Computed values

Calculations on CO on non-crystalline SiO$_{2}$ with 2.1 O–SiMe3 and 2.1 OH per nm² (coverage 0.69 per nm², reacted: C2H3O (with CH3 from the surface, on Si)) with rev-vdW-DF2//r²SCAN+rVV10 (remark: not checked against measurements; one small patch, and a learned potential made the glass; the surface is metastable, as it has a lower form; other products may be lower) yield a ΔE$_{ads}$, reactive, from the gas phase (exothermic < 0) of -0.25 eV.

With r²SCAN-D4//ωB97X-D3(BJ), we obtain for gas-phase OH⁺ formation via e⁻ + MoO$_{2}$(OH)$_{2}$ → MoO$_{2}$(OH) + OH⁺ + 2e⁻ (remark: not checked against measurements) a 0 K thermochemical limit for the reaction of 17.68 eV.

With ωB97X-D3(BJ), we obtain for the gas-phase oxidative addition CuCp + Si2H6 → Cu(SiH3)2Cp a molar activation entropy from infinitely separated reactants along the singlet reaction path at 1 bar and 298 K of -150.0 J/(mol K) and a ΔZPE‡ (singlet, relative to separated reactants) of 3.3 kJ mol⁻¹.

With ωB97M-V//ωB97X-D3(BJ), we obtain for the gas-phase dissociation Ta(O)Me2⁺ → Ta(O)Me⁺ + CH3 (remark: not checked against measurements) a dissociation energy at 0 K of 3.40 eV.

With r²SCAN + a Boltzmann size-effect model, we obtain for RhTi$_{2}$ (I4/mmm, No. 139) ((001) top surface, current in that plane and perpendicular to [100], single crystal with fully diffuse surfaces) (remark: not checked against measurements; its bulk resistivity comes from a calculation that missed its lab check) a resistivity at 295 K for a film thickness of 5 nm of 17.8 micro-ohm cm, a resistivity at 295 K for a film thickness of 10 nm of 13.3 micro-ohm cm and a resistivity at 295 K for a film thickness of 20 nm of 10.7 micro-ohm cm.

Calculations on F migration by the interstitial mechanism in TaC (Fm-3m) (at rest F takes a site of C and pushes that atom out) with r²SCAN+rVV10 + harmonic transition-state theory on rescaled r²SCAN geometries and vibrations (remark: not checked against measurements; one saddle of the network is mostly a move of host atoms, with an assumed prefactor; most of the impurity would be trapped at vacancies, so a measured diffusivity would be lower) yield a log₁₀[D(100 °C)/(m² s⁻¹)] of -24.2, a log₁₀[D(400 °C)/(m² s⁻¹)] of -17.0, a log₁₀[D(800 °C)/(m² s⁻¹)] of -13.7, a diffusion activation energy Q (from the slope of the Arrhenius plot at 400 °C) of 1.19 eV and a base-10 logarithm of the Arrhenius prefactor for diffusion in m²/s at 400 °C of -8.1.

Calculations on the aqueous cleavage of the Si-O bond of Si(OH)2F-OSi(OH)3 (a cluster model of SiO2) by NH3 (3 further explicit waters, etchant at 1 mol/L, associative path) with ωB97M-V/SMD//B3LYP-D4 (remark: this method missed its lab check) yield a largest free energy barrier at 25 °C measured from the reactants or any preceding minimum of 84.4 kJ mol⁻¹, a log10 of the pseudo-first-order Eyring rate constant per bond in s⁻¹ at 25 °C and 1 mol/L etchant of -2.0 and a log_10 of the per-bond second-order Eyring rate constant (M⁻¹ s⁻¹) at 25 °C in the dilute limit of -2.0.

Calculations on wurtzite-type GaN with yttrium substituted on 33.3% of the cation sites ((0001) film at +1% biaxial strain, one quasi-random Ga32Y16N48 cell) with r²SCAN+rVV10 (remark: not checked against measurements) yield a c-axis longitudinal acoustic velocity with piezoelectric stiffening of 6.51 km s⁻¹.

With scalar-relativistic r²SCAN, we obtain for the isolated neutral Ne–In diatomic system (lowest electronic state found, positive if the In end is positive) an electric dipole moment at an internuclear distance of 1.1 Å of -4.36 D, an electric dipole moment at an internuclear distance of 1.2 Å of -3.97 D, an electric dipole moment at an internuclear distance of 1.3 Å of -3.70 D, an electric dipole moment at an internuclear distance of 1.4 Å of -3.46 D, an electric dipole moment at an internuclear distance of 1.5 Å of -3.22 D and an electric dipole moment at an internuclear distance of 1.6 Å of -2.97 D.

With r²SCAN, we obtain for hydrogen trapped by the nickel vacancy in NiSi (nickel monosilicide) (Pnma, No. 62) (H next to 1 Ni and 1 Si, including the vacancy's formation, H taken from H2 gas, removed Ni referred to the pure element) (remark: not checked against measurements) a heat of solution without zero-point correction of 2.76 eV and a heat of solution with zero-point correction of 2.81 eV.

Calculations on Mg-substituted polar orthorhombic ZrO$_{2}$ with Mg on 3.12% of cation sites and 1.56% of the O sites vacant to compensate it ((001) film at 0% biaxial strain, one quasi-random Zr31MgO63 cell, single domain, axis 1 the long one and 3 along the polarization as counted from fluorite) with GGA-PBEsol (remark: not checked against measurements) yield a d$_{33}$,eff of a clamped film along the film normal of -3.83 pm/V.

With ωB97M-V/C-PCM//B3LYP-D4, we obtain for the OH⁻-induced splitting of the Si–N bond of the water-solvated silicon nitride cluster Si(NH$_{2}$)F$_{2}$-N(SiH$_{3}$)$_{2}$ (3 further explicit waters, etchant at 1 mol/L, associative path) (remark: this method missed its lab check; ωB97M-V's Si-N barriers are far below those from measured etch rates) a largest free energy barrier at 25 °C measured from the reactants or any preceding minimum of 67.4 kJ mol⁻¹ and a log10 of the pseudo-first-order Eyring rate constant per bond in s⁻¹ at 25 °C and 1 mol/L etchant of 1.0.